Relaxed structures from a DFT study of interstitial O near the interface of Al2O3 on Al0.25Ga0.75N(0001)

They can include metastable forms and reference structures, such as a clean host or a free molecule. Learned potentials proposed many of the starting structures, and made any amorphous part.

A periodic cell (Al71Ga56H4N75O80, charge +1, net moment 1 μB), relaxed in r2SCAN:
286
Lattice="11.4785 0 0 -0.4415 11.47 0 -0.3357 -0.4538 23.5157" pbc="T T T"
N 3.49 0.887 0.025
N 5.577 3.18 0.046
N 2.529 4.001 0.134
N 10.947 4.797 0.124
N 7.841 5.495 0.073
N 0.801 10.09 0.067
N 0.354 1.683 0.202
N 8.718 2.399 0.155
N 4.711 6.289 0.213
N 6.919 8.594 0.194
N 6.534 0.164 0.32
N 1.734 7.079 0.286
N 10.038 7.845 0.336
N 3.948 9.328 0.261
N 9.112 10.923 0.337
Al 5.174 1.459 0.728
Ga 2.18 2.179 0.726
Ga 10.47 3.006 0.747
Ga 7.346 3.72 0.69
Ga 4.322 4.463 0.773
Ga 1.218 5.253 0.811
Ga 9.567 6.001 0.813
Ga 6.538 6.764 0.785
Al 3.485 7.573 0.848
Ga 2.564 10.621 0.759
Ga 10.954 11.337 0.804
Al 8.279 0.72 0.883
Ga 0.353 8.352 0.853
Ga 8.664 9.093 0.904
Al 5.664 9.837 0.864
N 5.169 1.392 2.675
N 2.147 2.165 2.708
N 10.505 2.968 2.703
N 7.391 3.725 2.694
N 4.309 4.487 2.739
N 6.518 6.797 2.743
N 3.394 7.556 2.738
N 2.547 10.662 2.722
N 10.942 11.364 2.748
N 8.233 0.682 2.764
N 1.234 5.3 2.77
N 9.604 6.012 2.769
N 0.389 8.303 2.797
N 8.718 9.088 2.822
N 5.656 9.892 2.753
Al 6.497 0.183 3.341
Al 3.443 0.923 3.325
Ga 0.351 1.692 3.337
Ga 5.634 3.189 3.319
Ga 2.542 3.971 3.344
Ga 4.748 6.283 3.35
Ga 3.866 9.361 3.345
Ga 8.726 2.473 3.353
Ga 10.939 4.742 3.372
Ga 7.826 5.499 3.358
Al 1.679 7.045 3.371
Ga 10.064 7.804 3.379
Ga 6.946 8.578 3.405
Ga 0.804 10.112 3.39
Ga 9.156 10.889 3.387
N 6.514 0.178 5.247
N 3.411 0.877 5.242
N 0.29 1.708 5.295
N 8.775 2.473 5.319
N 5.641 3.21 5.286
N 2.538 3.965 5.32
N 10.916 4.699 5.34
N 7.807 5.54 5.318
N 4.794 6.312 5.315
N 1.664 7.037 5.274
N 10.031 7.832 5.335
N 3.838 9.378 5.302
N 0.822 10.121 5.341
N 9.161 10.832 5.344
N 6.984 8.56 5.36
Ga 11.377 -0.096 5.947
Ga 8.279 0.675 5.922
Ga 5.17 1.427 5.902
Ga 2.081 2.144 5.886
Al 10.497 2.949 5.938
Ga 7.412 3.73 5.918
Ga 4.329 4.509 5.875
Ga 1.203 5.263 5.915
Ga 9.599 6.023 5.918
Al 6.532 6.806 5.907
Ga 3.43 7.577 5.912
Ga 0.34 8.325 5.93
Al 8.73 9.08 5.924
Ga 5.63 9.867 5.912
Al 2.549 10.618 5.919
N 4.262 4.501 7.842
N 6.542 6.809 7.798
N 8.756 9.087 7.823
N 2.566 10.59 7.825
N -0.072 -0.075 7.909
N 8.28 0.702 7.887
N 5.15 1.453 7.866
N 2.03 2.158 7.854
N 10.497 2.897 7.86
N 7.433 3.699 7.882
N 1.239 5.231 7.916
N 9.619 6.006 7.87
N 3.438 7.617 7.875
N 0.346 8.308 7.885
N 5.584 9.88 7.867
Al 2.532 3.916 8.242
Ga 5.622 3.243 8.447
Ga 4.771 6.309 8.415
Ga 6.966 8.627 8.432
Ga 6.497 0.198 8.505
Ga 3.39 0.902 8.497
Al 0.31 1.656 8.52
Al 8.745 2.442 8.458
Ga 10.904 4.709 8.489
Ga 7.841 5.523 8.469
Ga 1.685 7.059 8.49
Ga 10.058 7.789 8.507
Al 3.862 9.374 8.472
Ga 0.803 10.088 8.528
Ga 9.184 10.872 8.493
N 2.466 3.546 10.122
N 8.788 2.462 10.345
N 4.871 6.382 10.334
N 5.612 3.304 10.395
N 7.82 5.54 10.431
N 6.964 8.753 10.37
N 3.871 9.414 10.372
N 9.198 10.873 10.44
N 6.453 0.237 10.473
N 3.383 0.842 10.486
N 0.237 1.611 10.489
N 10.878 4.686 10.478
N 1.704 7.098 10.476
N 10.072 7.756 10.466
N 0.849 10.057 10.503
Ga 7.447 3.702 10.932
O 2.923 4.545 10.937
Ga 5.116 1.54 11.05
Ga 1.068 5.418 10.997
Ga 6.585 6.953 10.964
Ga 3.531 7.615 10.995
Ga 8.758 9.115 11.018
Al 5.603 9.936 11.001
Ga 8.278 0.681 11.072
Ga 1.982 1.971 11.148
Al 10.458 2.908 11.058
Al 4.707 4.743 11.117
Al 2.565 10.562 11.122
Ga 9.523 6.024 11.202
Ga 0.332 8.305 11.17
Ga -0.544 11.243 11.196
H 8.343 0.669 12.605
O 6.635 7.394 12.738
O 5.337 9.931 12.739
O 7.365 3.322 12.758
O 1.117 5.026 12.757
O 3.903 7.468 12.795
O 9.099 8.966 12.836
O 4.726 2.074 12.855
O 10.414 2.976 12.879
O 4.962 4.853 12.853
O 2.59 10.78 12.911
O 1.865 2.446 12.985
O 9.011 6.111 13.028
O -0.237 10.721 12.999
O 0.254 7.875 13.066
Al 8.185 7.666 13.592
Al 5.737 3.383 13.672
Al 0.486 3.592 13.703
Al 5.351 8.325 13.722
Al 8.778 2.84 13.773
Al 4.043 6.054 13.862
Al 0.843 6.397 13.865
Al 4.167 10.762 13.851
Al 3.316 2.203 14.007
Al 10.59 9.194 13.982
Al 1.152 11.154 14.203
O 8.704 1.272 14.635
O -0.364 5.329 14.617
O 2.439 6.167 14.672
O 5.562 0.427 14.824
O 4.146 3.58 14.846
Al 9.336 5.7 14.826
O 6.994 8.587 14.779
O 4.256 9.331 14.879
O 3.117 0.698 14.982
O 5.129 6.83 14.961
O 9.628 7.602 14.999
O 0.456 0.808 15.067
O 6.706 2.914 15.118
O 9.032 3.949 15.07
O 0.759 9.646 15.132
O 9.494 10.198 15.142
Al 10.185 0.451 15.279
O 0.894 3.359 15.415
Al 7.065 1.085 15.466
O 7.536 5.861 15.542
Al 8.024 9.562 15.881
Al 6.542 7.259 16.048
Al 7.508 4.147 16.211
Al 4.53 0.767 16.373
Al -0.099 4.756 16.359
Al 2.38 6.373 16.444
O 7.282 11.026 16.441
Al 0.573 1.938 16.57
Al 4.354 3.88 16.602
Al 4.054 9.047 16.573
O 2.54 8.119 16.742
O 10.327 1.3 16.791
O 9.76 5.694 16.832
O 0.741 6.198 16.831
Al 1.005 9.118 16.791
Al 9.674 7.477 16.932
O 8.011 8.174 16.998
O 6.16 1.35 17.061
O 3.819 2.28 17.127
O 5.935 4.436 17.242
O 3.266 5.123 17.306
O 5.336 7.975 17.25
O 10.819 8.794 17.314
O 3.962 10.677 17.31
O -0.183 3.424 17.564
O 8.5 3.712 17.685
Al 7.168 0.306 17.967
O 1.53 1.326 17.998
Al 9.622 2.395 17.97
O 1.579 9.813 18.375
Al 9.083 5.257 18.579
O 8.498 1.124 18.671
Al 3.268 2.239 18.814
O 9.735 7.124 18.875
Al 5.073 7.592 18.966
Al 10.282 9.221 18.991
Al 1.53 -0.078 19.114
Al 5.89 4.555 19.07
O 5.905 10.715 19.111
O 2.108 3.597 19.22
O 8.683 10.031 19.215
Al 4.089 10.579 19.235
O -0.626 10.933 19.19
Al 2.928 5.226 19.263
O 4.648 5.927 19.315
O 3.747 8.74 19.278
Al 0.285 3.375 19.355
O 1.684 6.567 19.352
O 3.404 0.535 19.483
O 10.573 2.069 19.492
O 4.784 3.196 19.53
O 10.649 4.852 19.507
Al 1.951 8.372 19.538
Al 9.855 0.4 19.58
O 7.529 5.134 19.584
Al -0.178 6.584 19.715
Al 7.112 9.608 19.736
O 6.506 8.013 19.819
O 0.124 8.437 19.965
O 1.585 -0.343 21.029
O 6.707 1.992 21.219
O 0.546 3.534 21.233
O 3.037 5.046 21.185
O 3.984 10.535 21.205
O 9.295 0.531 21.302
O 3.403 2.209 21.441
Al 5.22 2.851 21.42
O 5.788 4.677 21.422
O 2.05 8.584 21.357
O 8.93 3.768 21.477
Al 7.587 5.048 21.521
O 10.819 6.293 21.473
O 7.231 9.68 21.508
Al 3.182 0.381 21.56
O 8.018 6.842 21.616
O 4.822 7.558 21.603
O 10.016 9.199 21.625
Al 0.474 9.518 21.635
Al 10.588 4.468 21.724
Al 8.326 2.038 21.773
Al 2.237 3.559 21.767
Al 6.624 7.993 21.764
Al 4.466 5.813 21.86
Al 3.671 8.923 21.912
Al 9.625 7.463 22.025
Al 8.744 10.398 22.035
H 0.015 1.207 22.696
H 6.226 -0.31 22.81
H 1.362 6.645 22.781

A periodic cell (Al71Ga56H4N75O80), relaxed in r2SCAN:
286
Lattice="11.4785 0 0 -0.4415 11.47 0 -0.3357 -0.4538 23.5157" pbc="T T T"
N 3.489 0.896 0.018
N 5.577 3.189 0.045
N 2.525 4.007 0.124
N 10.947 4.804 0.112
N 7.844 5.505 0.071
N 0.799 10.103 0.064
N 0.352 1.693 0.202
N 8.72 2.408 0.155
N 4.709 6.302 0.203
N 6.92 8.605 0.185
N 6.534 0.175 0.319
N 1.731 7.091 0.277
N 10.04 7.853 0.324
N 3.946 9.34 0.253
N 9.112 10.932 0.331
Al 5.171 1.469 0.728
Ga 2.178 2.187 0.726
Ga 7.346 3.731 0.69
Ga 10.471 3.017 0.752
Ga 4.318 4.475 0.765
Ga 1.216 5.263 0.804
Ga 9.57 6.01 0.809
Ga 6.537 6.774 0.779
Al 3.483 7.584 0.843
Ga 2.563 10.634 0.76
Ga 10.953 11.349 0.809
Al 8.28 0.729 0.884
Ga 0.352 8.364 0.852
Ga 8.665 9.101 0.899
Al 5.662 9.847 0.86
N 5.162 1.401 2.674
N 2.143 2.176 2.705
N 10.505 2.977 2.71
N 7.389 3.736 2.695
N 4.303 4.501 2.727
N 6.514 6.811 2.736
N 3.387 7.57 2.732
N 5.653 9.904 2.748
N 2.544 10.678 2.724
N 8.233 0.693 2.765
N 1.227 5.312 2.759
N 9.606 6.022 2.766
N 0.385 8.316 2.795
N 8.718 9.1 2.818
N 10.941 11.381 2.755
Al 6.494 0.194 3.342
Al 3.435 0.941 3.339
Ga 5.624 3.203 3.316
Ga 2.536 3.985 3.343
Ga 4.742 6.294 3.348
Ga 3.861 9.374 3.348
Ga 0.356 1.707 3.36
Ga 8.726 2.484 3.361
Ga 10.94 4.753 3.384
Ga 7.823 5.516 3.354
Al 1.673 7.053 3.374
Ga 10.061 7.814 3.384
Ga 6.943 8.591 3.406
Ga 0.801 10.125 3.398
Ga 9.156 10.9 3.396
N 6.513 0.19 5.245
N 3.399 0.905 5.258
N 0.3 1.729 5.324
N 8.768 2.485 5.332
N 5.623 3.223 5.276
N 2.525 3.984 5.298
N 10.913 4.704 5.349
N 7.8 5.562 5.31
N 4.783 6.325 5.306
N 1.653 7.04 5.274
N 10.025 7.841 5.338
N 3.832 9.397 5.301
N 0.817 10.135 5.346
N 6.978 8.576 5.358
N 9.164 10.845 5.351
Ga 8.275 0.68 5.931
Ga 5.169 1.438 5.911
Ga 2.09 2.197 5.948
Ga 7.387 3.755 5.897
Ga 4.3 4.52 5.884
Ga 9.597 6.027 5.925
Al 6.515 6.822 5.904
Ga 3.417 7.591 5.912
Ga 0.338 8.334 5.935
Al 8.726 9.091 5.934
Ga 5.623 9.883 5.923
Al 2.543 10.642 5.927
Ga 11.381 -0.077 5.971
Al 10.493 2.96 5.962
Ga 1.204 5.26 5.955
N 7.395 3.735 7.849
N 4.241 4.515 7.825
N 6.513 6.829 7.792
N 8.748 9.099 7.829
N 2.563 10.618 7.827
N -0.063 -0.049 7.93
N 8.285 0.712 7.903
N 5.163 1.456 7.866
N 2.051 2.232 7.926
N 10.467 2.89 7.899
N 1.22 5.226 7.933
N 9.61 6.001 7.873
N 3.417 7.635 7.864
N 0.34 8.32 7.882
N 5.58 9.9 7.873
Al 8.687 2.474 8.381
Ga 5.592 3.257 8.437
Ga 4.739 6.314 8.411
Ga 6.953 8.637 8.44
Ga 6.51 0.212 8.546
Ga 3.399 0.929 8.519
Al 2.548 3.978 8.476
Ga 10.886 4.703 8.544
Ga 7.82 5.551 8.454
Ga 1.667 7.055 8.504
Ga 10.056 7.788 8.502
Al 3.85 9.388 8.471
Ga 0.807 10.096 8.537
Ga 9.193 10.883 8.524
Al 0.334 1.683 8.565
O 8.37 2.738 10.154
N 4.746 6.3 10.332
N 5.497 3.313 10.371
N 2.609 3.993 10.381
N 7.788 5.625 10.402
N 10.084 7.708 10.445
N 6.935 8.73 10.375
N 3.851 9.417 10.364
N 6.482 0.22 10.506
N 3.407 0.889 10.49
N 0.388 1.646 10.507
N 10.855 4.629 10.528
N 1.683 7.025 10.473
N 0.87 10.031 10.499
N 9.258 10.8 10.451
Ga 1.213 5.21 10.911
Ga 7.17 3.943 10.985
Al 4.296 4.601 10.995
Ga 6.468 6.929 10.952
Ga 3.474 7.612 10.984
Ga 8.772 9.04 10.998
Al 5.578 9.918 11.005
Ga 5.153 1.531 11.056
Ga 2.147 2.227 11.081
Ga 0.343 8.253 11.142
Al 2.563 10.602 11.116
Ga -0.038 -0.209 11.179
Ga 9.539 5.982 11.184
Al 10.663 2.866 11.256
Ga 8.271 0.318 11.389
N 9.003 2.085 11.361
O 4.673 4.789 12.746
O 1.274 5.062 12.749
O 6.595 7.338 12.728
O 5.276 9.881 12.732
H 7.613 11.092 12.741
O 7.259 3.556 12.771
O 3.846 7.486 12.789
O 9.101 8.895 12.813
O 4.776 2.046 12.869
O 2.579 10.794 12.91
O 1.959 2.47 12.999
O 10.659 3.032 13.033
O 9.029 6.086 13.008
O 0.257 7.9 13.047
O -0.246 10.734 12.991
Al 8.833 2.896 13.526
Al 8.161 7.615 13.567
Al 5.666 3.451 13.655
Al 5.314 8.29 13.705
Al 0.687 3.638 13.757
Al 3.961 6.049 13.823
Al 0.868 6.425 13.809
Al 10.578 9.19 13.942
Al 4.149 10.732 13.855
Al 3.37 2.163 14.009
Al 1.15 11.162 14.184
O 8.694 1.312 14.428
O -0.299 5.366 14.63
O 2.408 6.215 14.717
O 6.976 8.568 14.746
O 5.572 0.388 14.805
O 4.136 3.58 14.85
Al 9.374 5.68 14.793
O 8.998 3.939 14.949
O 5.114 6.775 14.915
O 4.237 9.3 14.886
O 3.14 0.676 14.998
O 0.469 0.84 15.03
O 9.63 7.6 14.983
O 6.642 2.92 15.095
O 0.771 9.663 15.127
O 9.497 10.227 15.076
Al 10.169 0.502 15.152
Al 7.077 1.119 15.367
O 1.004 3.401 15.479
O 7.547 5.871 15.512
Al 8.032 9.566 15.81
Al 6.525 7.246 16.01
Al 7.519 4.136 16.128
Al 4.557 0.76 16.356
Al -0.066 4.763 16.366
O 7.32 11.056 16.356
Al 0.569 1.942 16.539
Al 2.361 6.371 16.482
Al 4.367 3.879 16.593
Al 4.039 9.038 16.577
O 10.287 1.334 16.687
O 9.766 5.684 16.791
O 2.521 8.119 16.773
Al 1 9.141 16.782
Al 9.661 7.477 16.897
O 6.181 1.347 17.013
O 0.749 6.163 16.963
O 8.008 8.2 16.965
O 3.841 2.274 17.127
O 5.946 4.45 17.218
O 5.323 7.95 17.228
O 3.284 5.125 17.319
O 10.815 8.793 17.291
O 3.97 10.674 17.305
O -0.208 3.412 17.547
O 8.496 3.709 17.63
Al 7.19 0.292 17.893
Al 9.617 2.388 17.92
O 1.515 1.329 17.981
O 1.576 9.827 18.372
Al 9.085 5.243 18.538
O 8.506 1.107 18.629
Al 3.274 2.245 18.799
O 9.731 7.11 18.839
Al 5.902 4.556 19.034
Al 5.075 7.591 18.951
Al 10.284 9.223 18.962
Al 1.526 -0.066 19.101
O 5.92 10.721 19.068
O 2.108 3.594 19.213
O 8.69 10.026 19.213
Al 4.1 10.59 19.216
O -0.628 10.937 19.174
Al 0.279 3.365 19.332
Al 2.939 5.222 19.26
O 4.662 5.929 19.323
O 3.754 8.747 19.269
O 1.708 6.571 19.386
O 3.404 0.542 19.472
O 10.562 2.063 19.462
O 4.792 3.208 19.523
O 10.647 4.844 19.491
Al 1.952 8.379 19.526
Al 9.849 0.401 19.564
O 7.539 5.121 19.568
Al -0.173 6.577 19.675
Al 7.113 9.617 19.721
O 6.505 8.022 19.808
O 0.118 8.434 19.942
O 1.58 -0.327 21.021
O 6.708 1.996 21.22
O 0.542 3.525 21.219
O 3.047 5.037 21.182
O 3.992 10.546 21.193
O 9.292 0.537 21.291
O 2.047 8.609 21.346
O 3.409 2.214 21.434
Al 5.224 2.863 21.411
O 5.797 4.683 21.43
O 10.817 6.294 21.448
Al 3.184 0.389 21.549
O 8.931 3.77 21.472
Al 7.59 5.052 21.506
O 7.231 9.689 21.495
O 8.018 6.849 21.604
O 4.822 7.569 21.598
O 10.022 9.206 21.622
Al 0.47 9.532 21.627
Al 10.589 4.471 21.706
Al 8.326 2.043 21.771
Al 2.235 3.557 21.756
Al 4.471 5.82 21.849
Al 6.625 8.002 21.753
Al 3.671 8.935 21.902
Al 9.631 7.465 22.011
Al 8.745 10.404 22.026
H 0.011 1.217 22.696
H 6.227 -0.296 22.809
H 1.358 6.657 22.772

A periodic cell (Al71Ga56H4N75O80), relaxed in r2SCAN:
286
Lattice="11.4785 0 0 -0.4415 11.47 0 -0.3357 -0.4538 23.5157" pbc="T T T"
N 3.492 0.89 0.018
N 5.577 3.181 0.039
N 2.532 4.002 0.125
N 10.951 4.797 0.115
N 7.845 5.497 0.071
N 0.801 10.093 0.064
N 0.357 1.687 0.2
N 8.724 2.401 0.154
N 4.712 6.293 0.209
N 6.921 8.596 0.188
N 6.536 0.169 0.316
N 1.736 7.083 0.281
N 10.041 7.846 0.329
N 3.947 9.331 0.259
N 9.114 10.925 0.333
Al 5.174 1.462 0.73
Ga 2.182 2.183 0.728
Ga 7.349 3.721 0.69
Ga 10.475 3.01 0.754
Ga 4.322 4.467 0.773
Ga 1.22 5.255 0.808
Ga 9.574 6.002 0.812
Ga 6.54 6.766 0.785
Ga 2.564 10.627 0.761
Ga 10.957 11.344 0.808
Al 8.283 0.723 0.884
Al 3.486 7.575 0.85
Ga 0.355 8.355 0.854
Ga 8.668 9.095 0.901
Al 5.665 9.842 0.859
N 5.169 1.399 2.674
N 2.151 2.175 2.703
N 10.513 2.974 2.708
N 7.395 3.727 2.687
N 4.315 4.494 2.731
N 6.523 6.802 2.74
N 3.395 7.563 2.737
N 5.659 9.901 2.743
N 2.548 10.675 2.72
N 8.238 0.688 2.762
N 1.239 5.305 2.759
N 9.616 6.015 2.764
N 0.392 8.31 2.793
N 8.727 9.096 2.815
N 10.947 11.377 2.751
Al 6.5 0.191 3.344
Al 3.441 0.938 3.338
Ga 5.637 3.198 3.326
Ga 3.868 9.373 3.342
Ga 0.364 1.703 3.358
Ga 8.734 2.48 3.359
Ga 2.548 3.981 3.351
Ga 10.952 4.749 3.388
Ga 7.836 5.501 3.352
Ga 4.751 6.288 3.356
Al 1.677 7.046 3.375
Ga 10.068 7.809 3.384
Ga 6.952 8.59 3.397
Ga 0.806 10.118 3.396
Ga 9.162 10.897 3.392
N 6.519 0.186 5.245
N 3.404 0.904 5.254
N 0.312 1.727 5.316
N 8.784 2.482 5.319
N 5.644 3.22 5.285
N 2.548 3.983 5.305
N 7.823 5.54 5.301
N 4.799 6.325 5.316
N 1.656 7.035 5.27
N 10.034 7.84 5.335
N 6.994 8.578 5.342
N 3.839 9.401 5.29
N 0.823 10.129 5.341
N 9.172 10.846 5.344
N 10.936 4.708 5.35
Ga 8.285 0.685 5.927
Ga 5.172 1.436 5.909
Ga 7.414 3.737 5.923
Ga 4.322 4.512 5.903
Ga 9.612 6.026 5.926
Al 6.555 6.817 5.876
Ga 3.415 7.599 5.894
Ga 0.345 8.329 5.941
Al 8.738 9.093 5.927
Ga 5.632 9.872 5.912
Al 2.547 10.641 5.921
Ga 11.389 -0.078 5.96
Ga 2.097 2.198 5.951
Al 10.505 2.962 5.955
Ga 1.231 5.256 5.97
N 6.597 6.829 7.746
N 3.41 7.656 7.835
N 8.764 9.107 7.822
N 2.558 10.619 7.818
N -0.059 -0.049 7.916
N 8.286 0.712 7.887
N 5.155 1.455 7.863
N 2.056 2.234 7.922
N 10.497 2.908 7.869
N 7.436 3.704 7.881
N 4.285 4.531 7.853
N 9.63 6.01 7.87
N 0.347 8.317 7.89
N 5.586 9.876 7.864
N 1.268 5.226 7.954
Ga 4.796 6.378 8.299
Ga 6.979 8.627 8.439
Ga 6.503 0.196 8.495
Ga 3.383 0.927 8.512
Al 0.325 1.688 8.543
Al 8.746 2.454 8.472
Ga 5.622 3.252 8.455
Al 2.588 3.967 8.529
Ga 10.92 4.721 8.521
Ga 7.849 5.526 8.468
Ga 1.686 7.058 8.52
Ga 10.059 7.795 8.509
Al 3.849 9.4 8.469
Ga 0.804 10.097 8.538
Ga 9.196 10.889 8.501
N 4.928 6.78 10.171
N 8.765 2.469 10.358
N 5.602 3.209 10.396
N 2.532 3.797 10.434
N 7.823 5.516 10.427
O 3.958 5.702 10.405
N 6.969 8.725 10.377
N 3.833 9.514 10.366
N 9.203 10.881 10.447
N 6.475 0.19 10.46
N 3.346 0.881 10.486
N 0.239 1.635 10.497
N 10.889 4.692 10.495
N 1.668 7.06 10.498
N 10.045 7.754 10.46
N 0.83 10.048 10.51
Ga 7.39 3.703 10.94
Ga 1.268 5.192 10.9
Ga 5.123 1.445 11.019
Ga 6.617 6.901 10.997
Ga 3.44 7.733 10.998
Ga 8.756 9.117 11.013
Al 5.598 9.905 10.984
Ga 8.282 0.683 11.069
Ga 1.991 2.119 11.1
Al 10.446 2.928 11.054
Al 2.525 10.623 11.12
Ga -0.09 -0.201 11.194
Al 4.242 4.197 11.173
Ga 9.559 5.992 11.182
Ga 0.313 8.259 11.15
H 8.311 0.681 12.604
O 1.192 4.982 12.735
O 5.354 9.902 12.73
O 4.691 2.068 12.821
O 7.336 3.344 12.775
O 4.78 4.743 12.799
O 6.648 7.346 12.758
O 3.919 7.485 12.757
O 9.094 8.967 12.837
O 10.406 2.973 12.882
O 2.596 10.793 12.923
O 1.839 2.38 13.025
O 9.025 6.1 13.017
O -0.24 10.733 13.005
O 0.24 7.875 13.062
Al 8.203 7.65 13.587
Al 5.703 3.366 13.673
Al 0.51 3.566 13.686
Al 5.358 8.294 13.703
Al 8.769 2.837 13.762
Al 4.009 6.05 13.787
Al 0.847 6.369 13.788
Al 4.18 10.721 13.832
Al 3.301 2.154 14.011
Al 10.597 9.2 13.961
Al 1.144 11.164 14.204
O 8.692 1.266 14.634
O -0.351 5.332 14.597
O 2.429 6.182 14.646
O 5.539 0.419 14.801
Al 9.345 5.686 14.806
O 6.984 8.565 14.775
O 4.149 3.501 14.87
O 5.12 6.778 14.914
O 4.264 9.302 14.871
O 3.09 0.685 15.026
O 9.609 7.586 14.998
O 0.44 0.796 15.085
O 6.699 2.901 15.116
O 9.035 3.938 15.069
O 0.758 9.648 15.129
O 9.487 10.185 15.142
Al 10.17 0.44 15.278
Al 7.048 1.074 15.449
O 0.873 3.349 15.418
O 7.533 5.841 15.54
Al 8.014 9.542 15.87
Al 6.522 7.229 16.02
Al 7.506 4.133 16.201
Al -0.099 4.738 16.341
Al 4.504 0.756 16.366
Al 2.372 6.356 16.418
O 7.265 11.007 16.425
Al 0.557 1.926 16.571
Al 4.35 3.856 16.606
Al 4.042 9.03 16.562
O 2.527 8.105 16.736
O 10.307 1.283 16.797
O 9.762 5.683 16.826
Al 0.999 9.112 16.781
O 0.75 6.155 16.86
Al 9.661 7.465 16.917
O 6.143 1.33 17.045
O 7.999 8.161 16.997
O 3.813 2.264 17.157
O 5.932 4.418 17.242
O 5.319 7.942 17.228
O 3.27 5.118 17.295
O 10.815 8.775 17.308
O 3.956 10.659 17.302
O -0.201 3.411 17.563
O 8.491 3.705 17.684
Al 7.158 0.292 17.949
O 1.505 1.324 18.012
Al 9.61 2.387 17.967
O 1.572 9.807 18.37
Al 9.084 5.249 18.57
O 8.482 1.111 18.665
Al 3.278 2.237 18.841
O 9.73 7.113 18.871
Al 5.069 7.579 18.95
Al 10.277 9.207 18.981
Al 1.52 -0.085 19.111
Al 5.893 4.547 19.065
O 5.899 10.703 19.1
O 2.109 3.594 19.218
Al 2.923 5.225 19.249
O 8.678 10.019 19.204
Al 4.083 10.567 19.223
O -0.634 10.92 19.19
Al 0.282 3.359 19.346
O 4.647 5.917 19.31
O 3.744 8.727 19.267
O 1.684 6.563 19.359
O 3.401 0.523 19.479
O 10.555 2.061 19.493
O 4.795 3.189 19.541
O 10.647 4.841 19.509
Al 1.946 8.366 19.532
Al 9.845 0.39 19.57
O 7.53 5.128 19.582
Al -0.18 6.574 19.705
Al 7.108 9.599 19.727
O 6.498 8.006 19.81
O 0.119 8.429 19.96
O 1.581 -0.345 21.026
O 6.71 1.988 21.224
O 0.545 3.52 21.226
O 3.038 5.042 21.18
O 3.982 10.527 21.199
O 9.289 0.524 21.296
O 3.399 2.204 21.426
Al 5.225 2.85 21.429
O 5.79 4.678 21.426
O 2.047 8.585 21.351
O 8.929 3.765 21.474
Al 7.588 5.047 21.52
O 10.818 6.289 21.466
O 7.231 9.674 21.498
Al 3.181 0.375 21.556
O 8.017 6.842 21.609
O 4.82 7.556 21.6
O 10.015 9.196 21.621
Al 0.47 9.517 21.633
Al 10.589 4.462 21.714
Al 8.33 2.035 21.773
Al 2.236 3.556 21.76
Al 6.622 7.99 21.76
Al 4.464 5.811 21.858
Al 3.668 8.919 21.911
Al 9.626 7.459 22.02
Al 8.742 10.393 22.032
H 0.016 1.212 22.694
H 6.229 -0.3 22.805
H 1.365 6.65 22.775
